| Compound | Space group | System | Functional | Remark | Specific surface energy [J/m2] |
|---|---|---|---|---|---|
| Ti₂NbCN₂(100) surface | #107 | film thickness 6.1 Å | r²SCAN+D3(BJ)-ATM | - | 3.3 |
| 211 MAX phase Ta₂AlC(101̄0) surface | - | film thickness 8.0 Å | HSE | doubtful: it includes the strain energy of another functional's geometry | 3.2 |